First-principles data

DFT-PBEsol gives a single adsorbed Rh atom on Rh(111) surface-alloyed with In to 25% of the top layer (remark: the same calculation in r2SCAN+rVV10 missed its lab check on metal adatoms; the added element's arrangement is assumed) an E_ads (vs. isolated atom, negative = bound) of -5.004 eV.